reaction Cu(hfac)(cod)(g) + 1/2 H2(g) → Cu(s) + Hhfac(g) + cod(g), Hhfac: hexafluoroacetylacetone (enol), cod: 1,5-cyclooctadiene, hfac: hexafluoroacetylacetonate; r2SCAN+rVV10//rev-vdW-DF2 (remark: this method missed its lab check, putting depositions too far uphill); electronic reaction energy: 0.04 eV; reaction free energy with each gas at 1 bar (200 °C): -0.43 eV; reaction free energy with each gas at 1 bar (300 °C): -0.54 eV; reaction free energy with each gas at 1 bar (400 °C): -0.64 eV
reaction ZrCpCl3(g) + 11/2 SiHCl3(g) + 5/2 H2(g) → ZrSi2(s) + 7/2 SiCl4(g) + 5/2 C2H4(g) + 11/2 HCl(g); rev-vdW-DF2 (remark: this method missed its lab check, putting depositions too far uphill); electronic reaction energy: 5.31 eV; reaction free energy with each gas at 1 bar (200 °C): 4.04 eV; reaction free energy with each gas at 1 bar (300 °C): 3.73 eV; reaction free energy with each gas at 1 bar (400 °C): 3.43 eV
reaction NiCp2(g) + 25/2 O2(g) → Ni(s) + 10 CO2(g) + 5 H2O(g); r2SCAN+rVV10//rev-vdW-DF2 (remark: this method missed its lab check, putting depositions too far uphill); electronic reaction energy: -52.92 eV; reaction free energy with each gas at 1 bar (200 °C): -53.17 eV; reaction free energy with each gas at 1 bar (300 °C): -53.31 eV; reaction free energy with each gas at 1 bar (400 °C): -53.45 eV
reaction Ir(acac)3(g) + 9 O3(g) → Ir(s) + 15 CO(g) + 21/2 H2(g) + 9 O2(g), acac: acetylacetonate; r2SCAN+rVV10//rev-vdW-DF2 (remark: this method missed its lab check, putting depositions too far uphill); electronic reaction energy: -11.86 eV; reaction free energy with each gas at 1 bar (200 °C): -31.79 eV; reaction free energy with each gas at 1 bar (300 °C): -35.35 eV; reaction free energy with each gas at 1 bar (400 °C): -38.88 eV
reaction Ti(C6H6)2(g) + 4 SiH2I2(g) → TiSi2(s) + 2 C6H6(g) + 2 SiHI3(g) + 2 H2(g) + 2 HI(g); r2SCAN+rVV10//rev-vdW-DF2 (remark: this method missed its lab check, putting depositions too far uphill); electronic reaction energy: -0.40 eV; reaction free energy with each gas at 1 bar (200 °C): -2.05 eV; reaction free energy with each gas at 1 bar (300 °C): -2.37 eV; reaction free energy with each gas at 1 bar (400 °C): -2.69 eV
the reaction 5 AlH3(N(CH3)3)(g) + Ni(CH2CHCH2)2(g) → NiAl3(s) + 2 AlH2(CH2CHCH2)(g) + 5 N(CH3)3(g) + 11/2 H2(g); rev-vdW-DF2 (remark: this method missed its lab check, putting depositions too far uphill); electronic reaction energy: -0.69 eV; reaction free energy with each gas at 1 bar (200 °C): -5.01 eV; reaction free energy with each gas at 1 bar (300 °C): -5.84 eV; reaction free energy with each gas at 1 bar (400 °C): -6.67 eV
reaction Hf(N(CH3)2)3Cp(g) + 1/3 Si3H8(g) → HfSi(s) + 4 C2H4(g) + 3 HCN(g) + 10/3 H2(g); RPBE//rev-vdW-DF2 (remark: this method missed its lab check, putting depositions too far uphill); electronic reaction energy: 6.27 eV; reaction free energy with each gas at 1 bar (200 °C): -0.86 eV; reaction free energy with each gas at 1 bar (300 °C): -2.15 eV; reaction free energy with each gas at 1 bar (400 °C): -3.43 eV
reaction 82/5 CuAl(s) + Cu(dmap)2(g) → 29/15 Cu9Al4(s) + 2/3 Al2O3(s) + 4/3 Al4C3(s) + 2 AlN(s) + 6 CH4(g), dmap: 1-dimethylamino-2-propoxide; optB88-vdW//rev-vdW-DF2 (remark: this method missed its lab check, putting depositions too far uphill); electronic reaction energy: -17.95 eV; reaction free energy with each gas at 1 bar (200 °C): -21.49 eV; reaction free energy with each gas at 1 bar (300 °C): -22.09 eV; reaction free energy with each gas at 1 bar (400 °C): -22.69 eV
reaction Rh(MeCp)(chd)(g) + 3/2 O3(g) → Rh(s) + cyclo[C(CH2)CHCHCHCH](g) + C6H6(g) + 3/2 O2(g) + 3/2 H2O(g), chd: 1,3-cyclohexadiene; r2SCAN+rVV10//rev-vdW-DF2 (remark: this method missed its lab check, putting depositions too far uphill); electronic reaction energy: -5.01 eV; reaction free energy with each gas at 1 bar (200 °C): -6.94 eV; reaction free energy with each gas at 1 bar (300 °C): -7.32 eV; reaction free energy with each gas at 1 bar (400 °C): -7.70 eV
reaction HfCl4(g) + 3/2 (CH3)3CNH2(g) → HfN(s) + CH3C(CH2)CH3(g) + 1/2 CH3C(CH3)NH(g) + 1/4 C2H4(g) + 4 HCl(g); r2SCAN+rVV10//rev-vdW-DF2 (remark: this method missed its lab check, putting depositions too far uphill); electronic reaction energy: 4.63 eV; reaction free energy with each gas at 1 bar (200 °C): 1.98 eV; reaction free energy with each gas at 1 bar (300 °C): 1.54 eV; reaction free energy with each gas at 1 bar (400 °C): 1.09 eV
net deposition reaction Ru(CO)5 (g) + 2 Al(C2H5)3 (g) -> RuAl2 (s) + 6 C2H4 (g) + 5 CO (g) + 3 H2 (g); r2SCAN+rVV10//rev-vdW-DF2 (remark: this method missed its lab check, putting depositions too far uphill); electronic reaction energy: 7.29 eV; reaction free energy with each gas at 1 bar (200 °C): -0.64 eV; reaction free energy with each gas at 1 bar (300 °C): -2.06 eV; reaction free energy with each gas at 1 bar (400 °C): -3.47 eV
reaction 2 Ni(EtCp)2(g) + SiH3Cl(g) → Ni2Si(s) + 4 cyclo[C(CHCH3)CHCHCHCH](g) + 3 H2(g) + HCl(g); RPBE//rev-vdW-DF2 (remark: this method missed its lab check, putting depositions too far uphill); electronic reaction energy: 1.25 eV; reaction free energy with each gas at 1 bar (200 °C): -2.69 eV; reaction free energy with each gas at 1 bar (300 °C): -3.38 eV; reaction free energy with each gas at 1 bar (400 °C): -4.07 eV
reaction MoH2Cp2(g) + 10 O2(g) → Mo(s) + 10 CO2(g) + 6 H2(g); r2SCAN+rVV10//rev-vdW-DF2 (remark: this method missed its lab check, putting depositions too far uphill); electronic reaction energy: -39.61 eV; reaction free energy with each gas at 1 bar (200 °C): -42.85 eV; reaction free energy with each gas at 1 bar (300 °C): -43.41 eV; reaction free energy with each gas at 1 bar (400 °C): -43.98 eV
conversion of 5 gaseous Ti(CH3CH(CH3)O)4 and 12 gaseous SiHCl3 into solid Ti5Si3, 9 gaseous SiCl4, 20 gaseous CH3C(CH3)O and 16 gaseous H2; rev-vdW-DF2 (remark: this method missed its lab check, putting depositions too far uphill); electronic reaction energy: 29.94 eV; reaction free energy with each gas at 1 bar (200 °C): 6.81 eV; reaction free energy with each gas at 1 bar (300 °C): 2.76 eV; reaction free energy with each gas at 1 bar (400 °C): -1.28 eV
reaction W((CH3)3CN)2(N(CH3)2)2(g) + BH3(g) → W(s) + BH2N(CH3)2(g) + HN(CH3)2(g) + 3 C2H4(g) + 2 HCN(g) + 2 H2(g); optB88-vdW//rev-vdW-DF2 (remark: this method missed its lab check, putting depositions too far uphill); electronic reaction energy: 5.54 eV; reaction free energy with each gas at 1 bar (200 °C): -0.16 eV; reaction free energy with each gas at 1 bar (300 °C): -1.19 eV; reaction free energy with each gas at 1 bar (400 °C): -2.23 eV
the reaction Zr(N(CH3)2)3Cp(g) + 2 [AlI3]2(g) + 13/2 H2(g) → ZrAl3(s) + AlHI2(g) + 3 CH3NCH2(g) + 5/2 C2H4(g) + 10 HI(g); r2SCAN+rVV10//rev-vdW-DF2 (remark: this method missed its lab check, putting depositions too far uphill); electronic reaction energy: 16.62 eV; reaction free energy with each gas at 1 bar (200 °C): 10.61 eV; reaction free energy with each gas at 1 bar (300 °C): 9.47 eV; reaction free energy with each gas at 1 bar (400 °C): 8.36 eV
reaction 1/2 [NiCl2]2(g) + 6 SiH3Cl(g) → NiSi2(s) + 4 SiH2Cl2(g) + 5 H2(g); optB88-vdW//rev-vdW-DF2 (remark: this method missed its lab check, putting depositions too far uphill); electronic reaction energy: -3.73 eV; reaction free energy with each gas at 1 bar (200 °C): -4.76 eV; reaction free energy with each gas at 1 bar (300 °C): -4.95 eV; reaction free energy with each gas at 1 bar (400 °C): -5.14 eV
reaction 13/2 [Al(N(CH3)2)3]2(g) + 12 Ti(CH3)Cl3(g) → Ti3Al(s) + 12 Al(N(CH3)2)2(CH3)(g) + 9 TiCl4(g) + 15 CH3NCH2(g) + 15/2 H2(g); r2SCAN+rVV10//rev-vdW-DF2 (remark: this method missed its lab check, putting depositions too far uphill); electronic reaction energy: 36.58 eV; reaction free energy with each gas at 1 bar (200 °C): 13.99 eV; reaction free energy with each gas at 1 bar (300 °C): 9.89 eV; reaction free energy with each gas at 1 bar (400 °C): 5.81 eV
the reaction Ru(EtCp)2(g) + AlH3(N(CH3)3)(g) → RuAl(s) + 23/18 EtCpH(g) + 1/18 N(CH3)3(g) + 17/18 CH3NCH2(g) + 3 C2H4(g), EtCpH: 1-ethylcyclopentadiene; optB88-vdW//rev-vdW-DF2 (remark: this method missed its lab check, putting depositions too far uphill); electronic reaction energy: 1.22 eV; reaction free energy with each gas at 1 bar (200 °C): -1.59 eV; reaction free energy with each gas at 1 bar (300 °C): -2.16 eV; reaction free energy with each gas at 1 bar (400 °C): -2.72 eV
reaction CoCp2(g) + 2/3 Si3H8(g) → CoSi2(s) + 5 C2H2(g) + 8/3 H2(g); r2SCAN+rVV10//rev-vdW-DF2 (remark: this method missed its lab check, putting depositions too far uphill); electronic reaction energy: 9.00 eV; reaction free energy with each gas at 1 bar (200 °C): 4.43 eV; reaction free energy with each gas at 1 bar (300 °C): 3.59 eV; reaction free energy with each gas at 1 bar (400 °C): 2.73 eV
reaction Mo((CH3)3CN)2(N(CH3)2)2(g) + 2 SiH2Cl2(g) → MoSi2(s) + 2 CH3C(CH2)CH3(g) + 2 CH3NCH2(g) + 2 H2(g) + N2(g) + 4 HCl(g); r2SCAN+rVV10//rev-vdW-DF2 (remark: this method missed its lab check, putting depositions too far uphill); electronic reaction energy: 5.86 eV; reaction free energy with each gas at 1 bar (200 °C): -0.25 eV; reaction free energy with each gas at 1 bar (300 °C): -1.36 eV; reaction free energy with each gas at 1 bar (400 °C): -2.46 eV
the reaction TaCp(CO)4(g) + 2 SiH3N(CH3)2(g) → TaSi2(s) + 2 CH3NCH2(g) + 5/2 C2H4(g) + 4 CO(g) + 3/2 H2(g); rev-vdW-DF2 (remark: this method missed its lab check, putting depositions too far uphill); electronic reaction energy: 5.10 eV; reaction free energy with each gas at 1 bar (200 °C): 0.00 eV; reaction free energy with each gas at 1 bar (300 °C): -0.99 eV; reaction free energy with each gas at 1 bar (400 °C): -1.96 eV
the reaction Ni(CH2CHCH2)2(g) → Ni(s) + 7/2 C(s) + 5/2 CH4(g); RPBE//rev-vdW-DF2 (remark: this method missed its lab check, putting depositions too far uphill); electronic reaction energy: -3.27 eV; reaction free energy with each gas at 1 bar (200 °C): -4.04 eV; reaction free energy with each gas at 1 bar (300 °C): -4.18 eV; reaction free energy with each gas at 1 bar (400 °C): -4.32 eV
reaction 1/2 [Cu(Me-amd)]2(g) + 7/6 [AlI3]2(g) + 7/2 H2(g) → CuAl2(s) + 1/3 AlH2(Me-amd)(g) + 2/3 CH3CHNCH3(g) + 2/3 HCN(g) + 7 HI(g), Me-amd: N,N'-dimethylacetamidinate; RPBE//rev-vdW-DF2 (remark: this method missed its lab check, putting depositions too far uphill); electronic reaction energy: 6.84 eV; reaction free energy with each gas at 1 bar (200 °C): 3.74 eV; reaction free energy with each gas at 1 bar (300 °C): 3.18 eV; reaction free energy with each gas at 1 bar (400 °C): 2.63 eV